The reaction [C4H9S]* + ZrCl4 → Cl* + [C4H9S]ZrCl3 at a full inhibitor layer of butanethiol (bound by BuSH → C4H9S* + ½ H2; 6.1 per nm²) on bare W(110) surface (10 Pa gas pressure, 1.48 nm² cell) was studied in transition-state theory on rev-vdW-DF2//r2SCAN+rVV10 (remark: not checked against measurements; from a constrained structure, not a true saddle; the top may be a constrained point on the way into the layer; with estimated vibrations), where its lg(k/s⁻¹) for the reaction starting from the adsorbed state, 250 °C equals -27.6.

The reaction N-H* + Ru(PhEt)(Et-chd) → N-Ru(PhEt)(Et-chd·H)* (Ru(PhEt)(Et-chd) = (1-ethyl-1,4-cyclohexadiene)(ethylbenzene)ruthenium) on amorphous Si₃N₄ surface with 4.3 F atoms and 4.3 NH groups per nm² (10 Pa gas pressure, 1.16 nm² cell) was studied in transition-state theory on HSE06-D3(BJ)//r2SCAN+rVV10 (remark: r2SCAN+rVV10 missed its lab check on sticking probabilities; a lower path may exist; crowded by its periodic images; its edge-sharing tetrahedra may be unusually reactive; one patch of a glass that a learned potential made; the saddle may be that of another motion; the slab has a lower form; with estimated vibrations), where its lg(k/s⁻¹) for the reaction starting from the adsorbed state, 250 °C equals -4.2.

Within transition-state theory on HSE06-D3(BJ)//r2SCAN+rVV10, the reaction O-[C3H9Si]* + ZrCp(NMe2)3 → O-Zr(C5H5)(NMe2)2* + [C3H9Si]NMe2 (ZrCp(NMe2)3 = (cyclopentadienyl)tris(dimethylamido)zirconium) at a full inhibitor layer of (dimethylamino)trimethylsilane (bound by SiMe3(NMe2) + H* → SiC3H9* + C2H7N; 2.5 per nm²) on a-HfO₂ with a surface OH coverage of 6.7 per nm² (10 Pa gas pressure, 1.19 nm² cell) (remark: not checked against measurements; a higher saddle may lie on the way; from a constrained structure, not a true saddle; one patch of a glass that a learned potential made; with estimated vibrations) is found to have a lg(k/s⁻¹) for the reaction starting from the adsorbed state, 250 °C of -19.5.

The reaction [C5H14NSi]* + TiBr4 → Br* + [C5H14NSi]TiBr3* at a full inhibitor layer of (dimethylamino)trimethylsilane (bound by SiMe3(NMe2) → SiC5H14N* + ½ H2; 1.9 per nm²) on bare Ru(0001) surface (10 Pa gas pressure, 1.57 nm² cell) was studied in transition-state theory on optB88-vdW//r2SCAN+rVV10 (remark: not checked against measurements; from a constrained structure, not a true saddle; the adsorbed precursor is ionized, so this holds only at about one per cell; the rate leaves out the wait in a deeper state, so may be far too fast; the top may be a constrained point on the way into the layer; with estimated vibrations), where its lg(k/s⁻¹) for the reaction starting from the adsorbed state, 400 °C equals 11.6.